{"formula": "wurtzite AlN", "sg": "P63mc", "case": "C on N's site next to Ti on Al's site, charge -1, spin 1/2, about Cs symmetry, nucleus: Al with 3 N at 1.91 to 1.92 Å and 1 C at 1.92 Å, 3.0 Å from the atom with the most spin", "xc": "HSE06", "²⁷Al quadrupolar coupling constant [MHz]": -5.40, "quadrupole asymmetry parameter": 0.06, "spin-up minus spin-down electron count in the atom's Voronoi cell [electrons]": -0.001, "net s-electron spin within the atom's projector augmented-wave sphere [electrons]": -0.001, "net p-electron spin within the atom's projector augmented-wave sphere [electrons]": -0.001, "d-projected spin magnetization within the atom's PAW sphere [electrons]": -0.001}
{"formula": "alpha-Al2O3", "sg": "R-3c", "case": "Ca on Al's site next to Mg on Al's site, charge -1, spin 1/2, about C1 symmetry, nucleus: Al with 6 O at 1.85 to 1.98 Å, 2.8 Å from the atom with the most spin", "xc": "DD-PBE0 on HSE06 geometries", "²⁷Al quadrupolar coupling constant [MHz]": -2.08, "spin-up minus spin-down electron count in the atom's Voronoi cell [electrons]": -0.005}